Task: estimate the r²SCAN result for a (1 1 0)-oriented MgIr₄ surface (I4/m) (4.3 Å thin film).
Answer: electronic density of states near the Fermi level (within about 0.2 eV) 0.932 states/eV per atom

Task: estimate the vdW-DF-cx result for Na_Bi in SrBi₂O₆ (P3̄1m) (1 out of 6).
Answer: net magnetic moment of the simulation cell (spin only) 4 Bohr magnetons and maximum local spin moment 0.557 Bohr magnetons

Task: estimate the PBEsol+DMFT result for NiPtO₄ (P2/m).
Answer: max. long-lived d moment (PM state) 0.095 Bohr magnetons and maximum short-time (τ = 0) d-shell moment 1.220 Bohr magnetons

Q: What does BEEF-vdW give for LuBiO₃ (R3c)?
A: The calculated direct band gap is 3.616 eV.

Q: What does rVV10 give for V_W (q = 0) (next to 2 Se and 4 Te) in WMoSeTe₃ (Pmm2) (24 atoms per supercell)?
A: The calculated energy gap between occupied and unoccupied states is 0.000 eV.

Q: What does r²SCAN give for As substituting for P in chalcopyrite CdSnP2 (I-42d) (1 in 16)?
A: The a is 5.950 angstrom, the lattice constant c is 11.61 angstrom, the average distance from the dopant site to its 4 nearest neighbors is 2.622 angstrom and the change in average atomic volume is 0.663 %.

Q: What does WC give for a neutral Fe vacancy (site 2 of 2) in Rb4Fe2S5 (P-1) (44-atom cell, from the pure elements) (remark: not the ground state; doubtful: it includes the strain energy of another functional's geometry)?
A: The defect formation enthalpy ΔH_f is 1.71 eV.

Task: estimate the r²SCAN+SOC result for a (1 0 0)-oriented URh₂Ge₂ surface (P4/nmm) (6.2 Å thin film) (remark: not the ground state).
Answer: net magnetization 0.58 Bohr magnetons per atom

Task: estimate the HSE result for BaSr₃O₈ (Immm).
Answer: ΔH_f -1.89 eV atom⁻¹

Q: What does r²SCAN give for V substituting for Ta (site 1 of 2) in MnTa2S4Se2 (P3m1) (1 in 8) (remark: not the ground state)?
A: The maximum local spin moment is 3.360 Bohr magnetons.

Task: estimate the MACE-MPA-0 (machine-learned potential) result for CdGeTeO₆ (P312).
Answer: average volume per atom 12.5 A^3/atom

Q: What does GGA-PBEsol give for CuGe₂As₃ (Imm2)?
A: The electronic density of states near the Fermi level (within about 0.2 eV) is 0.117 states/eV per atom.